YRh3Ga2 in P6/mmm by HSE06 (remark: doubtful) -> density of states within about 0.2 eV of the Fermi level 0.409 states/eV per atom
Sc3Ag2Al in P-3m1 by LAK -> density of states within about 0.2 eV of the Fermi level 0.692 states/eV per atom
SnPbGe2 in Pmc21, +1.6% biaxial strain in the (001) plane by AM05+SOC -> density of states within about 0.2 eV of the Fermi level 0.097 states/eV per atom
MgScGe2 in P4/mmm by MS-B86bl -> density of states within about 0.2 eV of the Fermi level 0.452 states/eV per atom
Ba3Cu2O5 in Immm by r²SCAN+rVV10 -> density of states within about 0.2 eV of the Fermi level 0.205 states/eV per atom
TiNb3CN3 in Pm-3m by LAK (remark: doubtful) -> density of states within about 0.2 eV of the Fermi level 0.510 states/eV per atom
CuZrSe2 in P-3m1 by HISS -> density of states within about 0.2 eV of the Fermi level 0.320 states/eV per atom, mean Fermi velocity 6.685 10⁵ m/s
ZnRuGa in Cmcm by PBEsol -> density of states within about 0.2 eV of the Fermi level 0.458 states/eV per atom, shear modulus (Hill average) 54.49 GPa, Young's modulus (Hill average) 147.0 GPa, Drude plasma energy (mean over directions) 4.021 eV, resistivity times mean free path, ρλ (mean over directions) 14.70 10⁻¹⁶ Ω m², Poisson's ratio (Hill average) 0.349
Mo2Co3Ni in P-6m2 by PBEsol (remark: doubtful) -> density of states within about 0.2 eV of the Fermi level 1.117 states/eV per atom, spin polarisation near the Fermi level -20.85 %, largest spin moment on one atom 0.953 μB
Ag3AuSn2 in P-3m1 by AM05 -> density of states within about 0.2 eV of the Fermi level 0.337 states/eV per atom
PdAuPtSn2 in P3m1, on the lattice of PdAuNiSn2 by r2SCAN -> density of states within about 0.2 eV of the Fermi level 0.360 states/eV per atom
BaMg4Ga2Sn in P4/mmm by HSE06 -> density of states within about 0.2 eV of the Fermi level 0.311 states/eV per atom, shear modulus (Hill average) 29.23 GPa, Young's modulus (Hill average) 70.83 GPa, elastic constant C11 75.23 GPa, elastic constant C12 23.67 GPa, elastic constant C13 23.54 GPa
CaCu3Si in I4mm, on the lattice of CaPt3Si by HSE06 -> density of states within about 0.2 eV of the Fermi level 0.376 states/eV per atom
BeHgPb2As4 in I-42m, on the lattice of BeHgSn2As4 by r2SCAN -> density of states within about 0.2 eV of the Fermi level 0.082 states/eV per atom
Ba2TaSnO6 in P4/mmm, -0.75% uniaxial strain along [110] by r2SCAN -> density of states within about 0.2 eV of the Fermi level 0.102 states/eV per atom, energy relative to the unstrained cell 0.572 meV/atom, uniaxial stress, positive in tension -1.677 GPa
HfZrCo2Zn in Imm2, +1.5% uniaxial strain along [010] by LDA -> density of states within about 0.2 eV of the Fermi level 0.902 states/eV per atom